{"formula": "LaTiVO6 (lanthanum titanium vanadium oxide)", "sg": "No. 143", "xc": "DFT (r2SCAN)", "effective mass of conduction electrons within the a–b plane [m_e]": 15, "electron mass parallel to the c-axis [m_e]": 26}
{"formula": "AgZnGaAl2", "sg": "P21/m", "xc": "DFT (r2SCAN)", "Zn–Ga nearest-neighbor distance [Å]": 2.60, "Ag–Al nearest-neighbor distance [Å]": 2.68, "Zn–Al nearest-neighbor distance [Å]": 2.68}
{"formula": "BaZrP (barium zirconium phosphide)", "sg": "No. 129", "xc": "r2SCAN+rVV10", "electric field gradient V_zz at Ba [×10²¹ V/m²]": -7.15, "asymmetry parameter of the electric field gradient at Ba": 0.00, "magnitude of C_Q(Ba) [MHz]": 40.8, "highest ν_NQR(Ba) [MHz]": 20.4, "electric field gradient V_zz at Zr [×10²¹ V/m²]": 1.69, "asymmetry parameter of the electric field gradient at Zr": 0.00}
{"formula": "NaCaInBr6 (sodium calcium indium bromide)", "sg": "No. 163", "xc": "r2SCAN+rVV10", "atomic volume [Å3/atom]": 30.7}
{"formula": "CuCr2Te4 (copper chromium telluride)", "sg": "No. 227", "xc": "r2SCAN+rVV10", "number of electrons in occupied 5p states per Te atom": 4.5, "Te 5p-band center vs. E_F (occupied states) [eV]": -2.87}
{"formula": "Y2Pt2S7 (yttrium platinum sulfide)", "sg": "No. 227", "xc": "DFT (r2SCAN)", "Bader volume averaged over Y sites [Å^3]": 14.3, "Bader volume averaged over Pt sites [Å^3]": 16.5, "Bader volume averaged over S sites [Å^3]": 23.4}
{"formula": "intermetallic Hf2Zr", "sg": "No. 63", "xc": "DFT (r2SCAN)", "λ at the reflectance dip [nm]": 670, "reflectance at the dip [%]": 56}
{"formula": "CuCoF5", "sg": "Immm", "xc": "hybrid DFT (HSE06)", "calculated E_g [eV]": 2.69}